At the SCAN level, the (010) facet of Nb2AsP [Imm2, orthorhombic] (8.5 Å film) shows a work function of 4.65 eV.